Computed values

a free-standing (101) film of 8 cation layers cut from polar orthorhombic (Pca21) Hf0.5Zr0.5O2, polar axis c, Hf and Zr in alternate planes, with 1 × (O²⁻ added on the positive face and O²⁻ taken off on the negative face) per 37 Å² cell by one-shot HSE06 on r2SCAN+rVV10 orbitals and geometries (remark: not checked against measurements) -> energy of the crystal that it was cut from relative to the bulk monoclinic (P21/c) phase 66.1 meV per cation
Ni(iPr-amd)2 adsorbed on Al/Ni-terminated NiAl(110) precovered with 12.2 Al per nm², 1.64 nm² cell, iPr-amd: N,N'-diisopropylacetamidinate by RPBE//rev-vdW-DF2 (remark: the same calculation in rev-vdW-DF2 missed its lab check on clean surfaces) -> adsorption energy (negative if bound) 0.53 eV
F-covered Si(100)-p(2×1) with all dimers doubly occupied (one F per dimer Si), Hf atom (bonded to 4 Cl, and to F of the surface) of intact adsorbed HfCl4, 0.85 nm⁻² coverage by PBEsol ΔSCF on r2SCAN+rVV10 geometries (remark: its lab check passed, but had no case like this; its calibration, in a metal, may not carry over; at best metastable, as a reacted form is lower; less sure, as electrons probably drifted into a level that the hole pulls down; less sure for a transition metal in a compound) -> core-level Hf 4f7/2 binding energy (from the vacuum level of the adsorbate-free surface, calibrated to one measured line) 22.91 eV
initial complex formed between WF6 and N2H4 in the gas phase before protolytic cleavage to W(NH2NH)F5 and HF, singlet state by ωB97M-V//ωB97X-D3(BJ) (remark: not checked against measurements) -> enthalpy at 298 K relative to the separated reactants -60.0 kJ/mol